Computed values

1. barium strontium titanium oxide (BaSr3Ti4O12) (Amm2): hybrid DFT (HSE06) mass density 5.37 g/cm³
2. Ti3Br (Cmcm), no spin: DFT (r2SCAN) mass density 5.60 g/cm³, cohesive energy of the solid 3.94 eV/atom, DOS at EF 0.888 per eV per atom
3. Ta3W5 (Im-3m): DFT (r2SCAN) mass density 18.36 g/cm³, E_hull (compound itself excluded from the hull) 17 meV atom⁻¹, cohesive energy of the solid 8.06 eV/atom, DOS at EF 0.45 per eV per atom
4. sodium calcium palladium silicide (NaCaPd2Si) (C2): DFT (LDA) mass density 5.18 g/cm³, E_hull (compound itself excluded from the hull) 103 meV atom⁻¹, DOS at EF 0.34 per eV per atom
5. Cs5Hg19 intermetallic (I4/m): r2SCAN+rVV10 mass density 9.83 g/cm³, E_hull (compound itself excluded from the hull) -7 meV atom⁻¹, cohesive energy of the solid 1.00 eV/atom, DOS at EF 0.34 per eV per atom
6. Ca3MgFe2(CO3)6 (P-1): r2SCAN+U mass density 3.14 g/cm³, E_hull (compound itself excluded from the hull) 1 meV atom⁻¹
7. PrNi2Bi2 intermetallic (P4/nmm): r2SCAN+rVV10 mass density 10.48 g/cm³, E_hull (compound itself excluded from the hull) 99 meV atom⁻¹, DOS at EF 0.42 per eV per atom
8. dinickel orthosilicate spinel: r2SCAN+U mass density 5.32 g/cm³, E_hull (compound itself excluded from the hull) -7 meV atom⁻¹; vs observed: density 5.351 g/cm³ (spinel, single crystal, 298 K)
9. Ag8Cd16Al7HfO32 (I-42m): DFT (r2SCAN) mass density 6.31 g/cm³, E_hull (compound itself excluded from the hull) 115 meV atom⁻¹, cohesive energy of the solid 4.18 eV/atom, DOS at EF 0.03 per eV per atom
10. V40Si10C21 (Amm2), no spin: DFT (r2SCAN) mass density 5.54 g/cm³, cohesive energy of the solid 6.09 eV/atom, DOS at EF 0.544 per eV per atom
11. barium nickel oxide (Ba2NiO4) (I4/mmm): DFT (r2SCAN) mass density 6.48 g/cm³, E_hull (compound itself excluded from the hull) 100 meV atom⁻¹, cohesive energy of the solid 4.96 eV/atom, DOS at EF 0.65 per eV per atom
12. calcium lanthanum aluminum oxide (CaLaAlO4) (Cmcm): DFT (r2SCAN) mass density 5.30 g/cm³, E_hull (compound itself excluded from the hull) 35 meV atom⁻¹, cohesive energy of the solid 6.46 eV/atom
13. Be35NiSe36 (P1): DFT (r2SCAN) mass density 4.10 g/cm³, E_hull (compound itself excluded from the hull) 94 meV atom⁻¹, cohesive energy of the solid 4.00 eV/atom
14. BaAg2Sn2 intermetallic (I4/mmm): DFT (r2SCAN) mass density 7.24 g/cm³, E_hull (compound itself excluded from the hull) -13 meV atom⁻¹, DOS at EF 0.35 per eV per atom; vs observed: density 7.47 g/cm³ (ThCr2Si2 type, X-ray density, X-ray diffraction)
15. YMgCu10 intermetallic (Pmmm): DFT (r2SCAN) mass density 7.37 g/cm³, E_hull (compound itself excluded from the hull) 31 meV atom⁻¹, cohesive energy of the solid 3.83 eV/atom, DOS at EF 0.38 per eV per atom
16. scandium zirconium carbide (ScZrC2) (R-3m): DFT (r2SCAN) mass density 5.13 g/cm³, E_hull (compound itself excluded from the hull) 138 meV atom⁻¹, cohesive energy of the solid 6.90 eV/atom, DOS at EF 0.48 per eV per atom